DFT results

Ba1 Ca1 N1 Sb1 Zn1 in P2_1/m, no. 11 by SCAN (remark: doubtful: it includes the strain energy of another functional's geometry) -> energy relative to the composition-weighted average of Ca2ZnNSb and Ba2ZnNSb in their P21/m forms -12.17 meV/atom
Ba3 Ca1 N2 Sb2 Zn2 in Pm, no. 6 by optB88-vdW (remark: doubtful: it includes the strain energy of another functional's geometry) -> energy relative to the composition-weighted average of Ca2ZnNSb and Ba2ZnNSb in their P21/m forms 16.97 meV/atom
Ba1 Ca3 N2 Sb2 Zn2 in Pm, no. 6 by PBEsol -> energy relative to the composition-weighted average of Ca2ZnNSb and Ba2ZnNSb in their P21/m forms 10.11 meV/atom